Simulation summary

Formula  Symmetry  Theory  Electron effective mass [electron masses]
triclinic ordered CuIn0.5Al0.5SSe  P1  TM  0.14
RbAsS2  Cc  PBEsol  1.43
triclinic Mg5CdS2Se2Te2  P1  PBEsol  0.19
monoclinic Na2SiN2  C2/m  r2SCAN  0.27